{"formula": "short-circuited HfN(111)/Al0.67Sc0.33N(0001)/HfN(111) capacitor with a wurtzite film and N-terminated electrodes", "case": "HfN in the rock-salt structure constrained to the film's in-plane cell, ordered alloy 8 cationic layers thick with minority cations along zigzag chains, one domain, sharp interfaces, polarization directed away from the electrode next to the first layer", "xc": "r²SCAN+rVV10", "remark": "not checked against measurements; an electrode reconstructed", "Bader charge averaged over the cations in cation plane 1 [e]": 2.23, "Bader charge averaged over the cations in cation plane 2 [e]": 2.23, "Bader charge averaged over the cations in cation plane 3 [e]": 2.23, "Bader charge averaged over the cations in cation plane 4 [e]": 2.23, "Bader charge averaged over the cations in cation plane 5 [e]": 2.23, "Bader charge averaged over the cations in cation plane 6 [e]": 2.23}
{"formula": "T-phase (P4mm) KNbO3 (001) layer between two grounded Pt (001) contacts", "case": "17 cation planes thick, ending in KO, fcc Pt strained to fit the film, abrupt single-domain model, planes counted from the interface that the polarization points away from", "xc": "r²SCAN+rVV10", "remark": "not checked against measurements", "Bader charge averaged over the cations in cation plane 1 [e]": 0.80, "Bader charge averaged over the cations in cation plane 2 [e]": 2.84, "Bader charge averaged over the cations in cation plane 3 [e]": 0.83, "Bader charge averaged over the cations in cation plane 4 [e]": 2.86, "Bader charge averaged over the cations in cation plane 5 [e]": 0.83, "Bader charge averaged over the cations in cation plane 6 [e]": 2.86}
{"formula": "short-circuited W(110)/Hf0.5Zr0.5O2(001)/W(110) capacitor with a polar Pca2_1 film", "case": "8 cation planes thick, ordered alloy, bcc W strained to fit the film, abrupt single-domain model, polarization counted from cubic fluorite, with Ti in place of all the outermost cations at its top interface, polarized away from the top interface, planes counted from the interface that the polarization points away from", "xc": "r²SCAN+rVV10", "remark": "not checked against measurements", "Bader charge averaged over the cations in cation plane 1 [e]": 2.08, "Bader charge averaged over the cations in cation plane 2 [e]": 2.67, "Bader charge averaged over the cations in cation plane 3 [e]": 2.67, "Bader charge averaged over the cations in cation plane 4 [e]": 2.67, "Bader charge averaged over the cations in cation plane 5 [e]": 2.67, "Bader charge averaged over the cations in cation plane 6 [e]": 2.67}
{"formula": "metal-ferroelectric-metal stack of (001)-oriented Pca2_1 HfO2 and Si-terminated CoSi2(001) at zero bias", "case": "8 cation planes thick, fluorite-type CoSi2 strained to fit the film, abrupt single-domain model, polarization counted from cubic fluorite, planes counted from the interface that the polarization points away from", "xc": "r²SCAN+rVV10", "remark": "not checked against measurements; the electrode is strained by up to 5.6%", "Bader charge averaged over the cations in cation plane 1 [e]": 2.58, "Bader charge averaged over the cations in cation plane 2 [e]": 2.66, "Bader charge averaged over the cations in cation plane 3 [e]": 2.66, "Bader charge averaged over the cations in cation plane 4 [e]": 2.66, "Bader charge averaged over the cations in cation plane 5 [e]": 2.66, "Bader charge averaged over the cations in cation plane 6 [e]": 2.66}